First-principles data

Within r²SCAN+rVV10//rev-vdW-DF2, Al(C2H5)(acac) adsorbed on Al-terminated RuAl(100) (acac: acetylacetonate) (remark: the same calculation in rev-vdW-DF2 missed its lab check) is found to have a formation energy (reference phases: Al(s), CH₄(g), H₂O(g), H₂(g)) of 3.39 eV.
one F atom on free-standing monolayer h-BN with a four-atom hole (one N and its three neighbours) whose 6 rim atoms are replaced by O was studied in HSE06-D3(BJ) on r²SCAN+rVV10 geometries (remark: r2SCAN+rVV10 missed the one such barrier measured; partly strain, at r2SCAN+rVV10's lattice constant), where its penetration barrier through the sheet from the landing site equals 1.49 eV, its energy of the membrane-crossing transition state relative to the separated atom and sheet equals 0.11 eV, its energy relative to ½ F2 (at the transition state for passing through) equals 0.87 eV and its energy relative to an adatom on the pristine sheet (at the transition state for passing through) equals 1.20 eV.
Within r2SCAN, O vacancy near the amorphous Al₂O₃/amorphous SiO₂ interface (1.2 Å into the amorphous Al2O3 from interface 1, total charge 0, reaction: the O vacancy + H2 → 2 H on its cations) (remark: one path at one site in one model; only H's modes are counted; not checked against measurements) is found to have a zero-point energy correction to the forward activation energy, with hydrogen of -0.074 eV, a change in forward barrier height due to zero-point energy, deuterated of -0.052 eV, a ZPVE correction to the reverse reaction barrier with H of -0.066 eV, a change in reverse barrier height due to zero-point energy, D case of -0.047 eV, a zero-point energy correction to the reaction energy, with hydrogen of -0.008 eV and a change in reaction energy due to zero-point energy, deuterated of -0.005 eV.
Within r2SCAN, the P21/c monoclinic phase of Hf₀.₅Zr₀.₅O₂ with Te dopants occupying 3.12% of cation sites (stress-free, one quasi-random Zr16Hf15TeO64 cell) (remark: not checked against measurements) is found to have a total energy relative to the ferroelectric orthorhombic phase (Pca21) of -56.9 meV per formula unit.
Within r2SCAN, the V_N defect in Si₂N₂O (disilicon dinitride oxide) in Cmc2₁ (charge -1) (remark: such values missed their lab check) is found to have an initial-state N 1s core-level binding energy shift relative to the pristine crystal for an atom 2.9 Å from the defect center of -0.86 eV, an initial-state N 1s core-level binding energy shift relative to the pristine crystal for an atom 3.0 Å from the defect center of -0.92 eV, an initial-state O 1s core-level binding energy shift relative to the pristine crystal for an atom 3.1 Å from the defect center of -0.86 eV and an initial-state O 1s core-level binding energy shift relative to the pristine crystal for an atom 3.5 Å from the defect center of -0.56 eV.
A W atom (bonded to 4 N) of gaseous bis(tert-butylimido)bis(dimethylamido)tungsten (W(NtBu)2(NMe2)2) (isolated molecule) was studied in r²SCAN ΔSCF on r²SCAN+rVV10 geometries (remark: its lab check passed, but lacked some of these elements; its calibration, in a metal, may not carry over; less sure for a transition metal in a compound), where its tungsten 4f7/2 ionisation energy referred to the vacuum level and calibrated against one measured line equals 38.14 eV.
Within transition-state theory on r²SCAN+rVV10 (no better than guessing on published processes), the initial uptake of bis(ethylcyclopentadienyl)ruthenium after the inhibitor hexanethiol (100 Pa; a full layer wherever it stays) on bare Cu(111) versus methylated amorphous SiO2 (a model of SiOCH), with 2.8 Si-CH3 and 1.4 OH per nm² (precursor at 10 Pa) (remark: this method missed its lab check on sticking probabilities; first steps on ideal surfaces, not a film's selectivity; one patch of a glass that a learned potential made; the slab may have a lower form; this approach missed its lab check on selectivity; uptake on Cu(111) is rough; uptake on SiOCH may be too high) is found to have a log10[uptake rate on Cu(111) / uptake rate on SiOCH] at 250 °C of -39.8.
Within PBE0-D3(BJ), the gas-phase reaction Ir(MeCp)(C2H4)2 → Ir(C2H4)2 + MeCp (remark: not checked against measurements) is found to have a bond dissociation enthalpy, ΔH_298 of 347.0 kJ mol⁻¹ and a reaction entropy at 298 K and 1 bar of 207 J/(mol K).
Within HSE06 on r²SCAN+rVV10 geometries, AlN (wurtzite), Ca content 8.33% and Zr content 8.33% of cation sites ((0001) film at +3% biaxial strain, one quasi-random Al40Ca4Zr4N48 cell) (remark: this method missed its lab check) is found to have a calculated Eg (counting any defect levels) of 3.41 eV.
Sn₆Zn₃Ca₂ in Cmcm (r2SCAN structure, axes c < a < b) was studied in r²SCAN with spin–orbit coupling + Boltzmann transport with a constant mean free path (remark: not checked against measurements), where its orbital MR (B ⊥ I, Bλ = 100 T nm, three-axis average) equals 9.5 %, its orbital MR (B ⊥ I, Bλ = 1000 T nm, three-axis average) equals 210 %, its longitudinal orbital magnetoresistance Δρ/ρ at Bℓ = 100 T nm, averaged over three axes equals 3.6 % and its longitudinal orbital magnetoresistance Δρ/ρ at Bℓ = 1000 T nm, averaged over three axes equals 46 %.
the rutile phase of TiO₂ ((110) film strained 25% of the way to the lattice of IrO2, space group P42/mnm, the ideal rutile cell's axes a ≤ b) was studied in LDA (remark: the same calculation in r2SCAN+rVV10 missed its lab check; functionals disagree on whether it's polar; r2SCAN+rVV10 missed a lab check of how strain shifts anatase's soft mode; undoped rutile TiO2 comes out much too soft), where its polar soft-mode frequency ωSM along a equals 108 cm⁻¹, its ω_soft (E ∥ b) equals 108 cm⁻¹, its soft-mode frequency ωs in the c direction equals 59 cm⁻¹, its proportion of the ionic dielectric response along a arising from the soft phonon equals 0.50, its Δε_soft/ε_ion along b equals 0.50 and its Δε_soft/ε_ion along c equals 0.99.
Within LAK on r²SCAN geometries, an In atom (neighbours O at 2.09, 2.18, 2.19, 2.34, 2.34 and 2.40 Å; nearest metal Ga at 2.99 Å; 5.04 Å from the defect) at an O vacancy (charge +1; the missing O was bonded to 2 In and 1 Zn; nearest metals In at 2.1 Å, Zn at 2.5 Å, In at 2.5 Å, Ga at 3.1 Å and Ga at 3.6 Å) in amorphous InGaZnO₄ with a low mass density of 4.75 g cm⁻³ (remark: a learned potential made the glass; this form is never the stable one in HSE06) is found to have a s-channel spin population in the atom's projector augmented-wave sphere of 0.008 electrons, a p contribution to the atom's net spin in its projector augmented-wave (PAW) sphere of 0.007 electrons and a d-projected spin population within the atomic PAW sphere of 0.001 electrons.
Within HSE06 (relaxed in HSE06), H_i in a-In-Ga-Zn-O (In:Ga:Zn = 4:1:1) (mean over sites) (remark: a learned potential made the glass; not checked against measurements; some of its traps are shallow in r2SCAN, and may ionise in a larger cell) is found to have an energy of a hydroxyl group with two neighbouring trapped electrons, referenced to the hydride (net charge -1) of -0.50 eV.
gaseous Ti(C5Me5)(OMe)3⁺ (doublet, cation of: trimethoxo(pentamethylcyclopentadienyl)titanium) was studied in ωB97X-D3(BJ), where its widest O–Ti–O angle equals 110 degrees.
the surface reaction Hf(NH₂)Br_ads → Hf(NH)Br_ads + H_ads on HfN(100), Hf/N termination was studied in harmonic transition-state theory on optB88-vdW//rev-vdW-DF2 (remark: the same calculation in rev-vdW-DF2 missed its lab check on barriers; the program warned about an electronic state; the barrier may be too low, as DFT didn't follow the whole path), where its log10(kf/s⁻¹) at 200 °C equals 5.7, its log10(kf/s⁻¹) at 300 °C equals 6.9, its log10(kf/s⁻¹) at 400 °C equals 7.8 and its log10 of the reverse rate coefficient in s⁻¹ per surface site at 300 °C, for unit coverages of the reacting species equals 1.4.
the Σ21 (541)[-111] symmetric tilt grain boundary in bcc Ta was studied in r2SCAN (remark: not checked against measurements; may depend on the cell's size), where its work of separation W_sep to relaxed, clean crystal surfaces equals 4.32 J/m^2.